When Bi2MgO5 (0 1 0) (#61) is calculated with r²SCAN, the VBM depth below vacuum is 4.84 eV.
When P2S8Zn3 (1 1 0) (#119) is calculated with r²SCAN, the VBM depth below vacuum is 6.08 eV.
When InLa8O24Sc7 (0 2 -3) (#2) is calculated with r²SCAN, the VBM depth below vacuum is 6.04 eV.
We ran r²SCAN+rVV10 on HgIn4Te3 (1 1 0) (#215) and found that its VBM depth below vacuum is 4.59 eV.
When the (102) surface of K8Ag8YBi7Cl40 (P-1) is calculated with r²SCAN, the VBM depth below vacuum is 6.32 eV.
When BaCu2O2 (1 0 0) (#141) is calculated with r²SCAN, the VBM depth below vacuum is 3.42 eV.
We ran r²SCAN+rVV10 on C6K2N6Pt (10-10) (#162) and found that its VBM depth below vacuum is 8.08 eV.
We ran r²SCAN on As2Ge3P (2 0 -1) (#12) and found that its VBM depth below vacuum is 5.30 eV.
We ran r²SCAN on the (100) surface of orthorhombic ZnGeN2 (Pna21) and found that its VBM depth below vacuum is 5.62 eV.
When Cu2S2SiTe2Zn (1 0 0) (#5) is calculated with r²SCAN, the VBM depth below vacuum is 4.73 eV.
When AuLaS2 (0 1 0) (#58) is calculated with r²SCAN, the VBM depth below vacuum is 6.31 eV.
When delafossite AgAlO2 (01-12) (#166) is calculated with r²SCAN, the VBM depth below vacuum is 5.31 eV.
We ran r²SCAN+rVV10 on Cd2CuGaTe4 (1 0 2) (#121) and found that its VBM depth below vacuum is 5.03 eV.
We ran r²SCAN+U+rVV10 on the (2-21) surface of Na4Ni5O10 (P-1) and found that its VBM depth below vacuum is 4.96 eV.
We ran r²SCAN+D4 on Mo2O8Zr (0 0 1) (#12) and found that its VBM depth below vacuum is 9.17 eV.
When PbS (1 0 0) (#62) is calculated with r²SCAN+rVV10, the VBM depth below vacuum is 4.67 eV. When PbS (Fm-3m) is measured, the ionisation energy is 5 eV (photoemission threshold).